Simulation summary

B<sub>3</sub>P<sub>2</sub>As (space group No. 119), -1% uniaxial strain along [100] by GW (G0W0 from PBE) => computed direct gap E<sub>g</sub>,dir 1.783 eV